Compound; Space group; Method; Remark; net magnetic moment μ [μB per atom]
Sc3Ge6SbTe12; P-1; r2SCAN+rVV10; -; 0.00
YLa2Sr2BaTe6; #166; r2SCAN+rVV10; -; 0.00
holmium scandium beryllium silicide (Ho3ScBe4Si4); #164; r2SCAN meta-GGA; 4f moments left out; 0.00
hafnium zirconium oxide (HfZrO4); #14; r2SCAN meta-GGA; -; 0.00